Calculated properties

[DFT-HSE06] HZO (HfZrO4) (Pc, no. 7), tantalum–vacancy complex (TaHf–VO), polar orthorhombic phase, Hf and Zr in alternate (001) planes, charge 0, spin 1/2, on the O site with 2 Hf and 2 Zr at a mean 2.19 Å, about C1 symmetry, nucleus: Zr with 6 O at 2.07 to 2.36 Å, 3.27 Å from the atom with the most spin (remark: hardly checked against measurements for such a metal; the isotropic part is numerically unsure by about 3 MHz; the isotropic part lacks core polarization): isotropic component of the ⁹¹Zr hyperfine tensor = 11.3 MHz
[DFT-HSE06] Al_In near the a-Al2O3/a-In3GaZn2O8 interface, 0.1 Å from interface 1 in a-Al2O3, coordinated by 5 O (remark: one site in one model; a metastable level; the glass itself may hold the carrier; involves a charge at which the stack's own anions bond to each other; this method missed its lab check): E(+2/+1) − EV, with EV of amorphous In3GaZn2O8 = 1.26 eV, conduction band minimum of amorphous In3GaZn2O8 minus the (+2/+1) charge transition level = 1.01 eV, E(+2/+1) − EV, with EV of amorphous Al2O3 = 1.08 eV, conduction band minimum of amorphous Al2O3 minus the (+2/+1) charge transition level = 4.35 eV
[ωB97X-D3(BJ)] gaseous LaEt2(NH2)⁻, doublet, anion of: amidodiethyllanthanum: lanthanum–carbon distance (centre to ligand) = 2.548 angstrom, internuclear separation R(La–N) = 2.343 angstrom, ∠C–La–C = 111 deg, smallest ∠(C–La–N) = 103 deg, largest ∠C–La–N = 111 deg
[detailed balance with unit sticking on rev-vdW-DF2] Al(CH3CH(CH2)CH3)2(CH2CHCH2)* on Ni2Al3(10-11) (Al-terminated) (remark: this method missed its lab check on binding energies; some starts fell apart, so it may be short-lived): log10 of the desorption rate constant in s⁻¹ at 200 °C = -6.4, log10 of the desorption rate constant in s⁻¹ at 300 °C = -1.9, log10 of the desorption rate constant in s⁻¹ at 400 °C = 1.3
[rev-vdW-DF2] hydroxylated (001) surface of monoclinic HfO2 with 7.6 bridging OH groups per nm², band of the bend of OH bonded to two Hf (the 3rd highest in wavenumber of 5 such; 3 modes per cell) at the reacting site before the step O-H* + HfCl4 → O-HfCl3* + HCl, A_cell = 1.1 nm² (remark: not checked against measurements; less sure, as it couples to atoms that were held): IR intensity per cell with the field normal to the surface = 35 km/mol
[DFT (LDA)] an antiparallel bilayer of MgBr2 on SnSe2 in AbC BaC stacking, sites lettered from the bottom, anions in capitals, strained to a common lattice (remark: not checked against measurements): VBM energy with the top-side vacuum level set to zero = -5.950 eV, conduction band minimum relative to the top vacuum level = -5.286 eV
[r2SCAN+rVV10] Hf2Si2O5N2 glass, reaction Si-N + H2 → Si-H + H-N of one molecule with one Si-N bond, at one 1.68 Å bond picked as typical, with the attacked Si bonded to 2 O and 2 N, and the leaving N to 2 Si and 1 Hf at angles of 126° and 134° to the bond (remark: not checked against measurements; a learned potential made the glass; the search is unsure in glasses with a metal): ΔE(free molecule + empty glass → pre-reaction complex) = 0.91 eV
[DFT-r2SCAN] platinum dialuminide (PtAl2) (Fm-3m, no. 225), O at a vacancy of Pt near Pt on Al's site: defect relaxation volume (192-site supercell) = -7.1 Å3, separation between the defect atom and its nearest Al neighbour = 1.81 angstrom, Bader charge on the O point-defect atom = -1.80 e
[RPBE on r2SCAN geometries] dimolybdenum carbide (Mo2C) (Pbcn, no. 60), dissolved In, chemical potentials bounded by the elemental phases or spontaneous vacancy formation, competing compounds not considered (remark: not checked against measurements): equilibrium Ea for interstitial diffusion from the ground-state site, Mo-rich = 5.53 eV, equilibrium Ea for interstitial diffusion from the ground-state site, C-rich = 5.80 eV
[HSE06 ΔSCF on r2SCAN+rVV10 geometries] uncovered (100) face of Si0.5Ge0.5, reconstructed into asymmetric dimers with primitive (2×2) periodicity, surface Si atom (bonded to Si and 2 Ge, and to Cl of the adsorbate; 0.7 Å below the adsorbate-free surface's top heavy atom) beside intact adsorbed SiMe3Cl, θ = 0.82 nm⁻² (remark: its lab check passed, but had no case like this; one random arrangement of the alloy; at best metastable, as a reacted form is lower): Si 2p3/2 core ionization energy (relative to the vacuum level of the surface with no adsorbate, calibrated using one experimental peak) = 105.03 eV, Si 2p3/2 binding energy shift relative to the substrate peak = 0.81 eV
[r2SCAN + transition-state theory with a kT/h prefactor] •Si≡O3 defect near the interface of SiO2 on Si-strained Si0.5Ge0.5(001), 3.6 Å into the amorphous SiO2 from interface 2, total charge 0, reaction: Si-H + HCl → Si-Cl + H2 (remark: one path at one site in one model; not checked against measurements): log10 of the forward rate constant (s⁻¹) from the ZPE-corrected barrier at 125 °C = -6.0, log10 of the forward rate constant (s⁻¹) from the ZPE-corrected barrier at 400 °C = 2.0
[DFT-HSE06] wurtzite AlN (P63mc), Ti on Al's site next to interstitial H, charge +1, spin 1/2, about Cs symmetry, nucleus: Al with 4 N at 1.89 to 1.90 Å, 3.2 Å from the atom with the most spin, mean of 2 alike (remark: this charge is never the stable one; the isotropic part lacks core polarization): smallest-magnitude principal component of A(²⁷Al) = 2.47 MHz, intermediate-magnitude principal value of the ²⁷Al hyperfine tensor = 3.30 MHz, largest-magnitude principal value of the ²⁷Al hyperfine tensor = 4.85 MHz
[PBEsol on HSE06 geometries] alpha-alumina, fluorine–hafnium complex (FO–HfAl), charge -1, spin 1/2, about C1 symmetry, nucleus: O with 3 Al at 1.82 to 1.99 Å and 1 Hf at 2.12 Å, 2.12 Å from the atom with the most spin: isotropic ¹⁷O HFCC = -8.21 MHz, ¹⁷O anisotropic hfi parameter (A∥ − a)/2 = -6.50 MHz, electric quadrupole interaction constant eQV_zz/h of O-17 = 2.62 MHz, spin density integrated over the atom's Voronoi cell = 0.055 electrons
[DFT-PBEsol] amorphous Si3N4 with 4.3 NH2/nm² and 4.3 NH/nm², band of the symmetric N-H stretch of NH2 bonded to Si (the higher in wavenumber of 2 such; one mode per cell) at the reacting site after the step N-H* + SiMe3(NMe2) → N-SiMe3* + HNMe2, A_cell = 1.2 nm² (remark: not checked against measurements; one small patch, and a learned potential made the glass; the product may have lower forms; rough, from few k-points): infrared intensity per cell, sum of the two in-plane polarizations = 44 km/mol
[HSE06 on r2SCAN geometries] amorphous In2O3, O atom (of a hydroxyl; neighbours In at 2.11 Å (which has 6 O), In at 2.24 Å (6 O), In at 2.40 Å (5 O); H at 1.022 Å; 1.02 Å from the defect) at interstitial H (charge -1; as a hydroxyl; nearest metals In at 2.4 Å, In at 2.5 Å, In at 2.7 Å, In at 2.9 Å and In at 2.9 Å) (remark: such values missed their lab check; a learned potential made the glass; it may ionize in a larger cell; metals trap two of the electrons, and in HSE06 such forms are almost never as stable as charge +1; includes a lasting rearrangement of the glass): ¹⁷O C_Q = -4.09 MHz, quadrupolar asymmetry = 0.88
[ωB97M-V/SMD//B3LYP-D4 with 12 explicit outer waters] formation of [WO3(C2H3NO2)(H2O)]²⁻ from [WO4]²⁻ and C2H5NO2 in aqueous solution, ligand, in any protonation state: acetohydroxamate (remark: not checked against measurements, and ωB97M-V/SMD's mean absolute error on binding constants is 2.5 log units): logarithm of the equilibrium constant (log_10 K) at 25 °C = 0.7, standard free energy of reaction (ΔG°_r, 25 °C) = -3.8 kJ/mol